Computed values

- a-Ga-Zn-O (cation ratio Ga:Zn = 2:1), Ga atom (bonded to 4 O at 1.80 to 1.89 Å) (the higher in coupling of 2 such), undefected host, quenched structure no. 3: LAK on r2SCAN geometries (remark: such values missed their lab check; a learned potential made the glass) C_Q(⁷¹Ga) -15.8 MHz
- a-Ga-Zn-O (cation ratio Ga:Zn = 5:1), Ga atom (bonded to 4 O; 2.70 Å from the defect) at interstitial H (charge -1; as H on metal; nearest metals Zn at 1.6 Å, Ga at 1.8 Å, Ga at 2.7 Å, Ga at 2.8 Å and Ga at 2.8 Å): r2SCAN (remark: such values missed their lab check; a learned potential made the glass; usually not the lowest form at this charge) C_Q(⁷¹Ga) 8.3 MHz, EFG asymmetry parameter η 0.10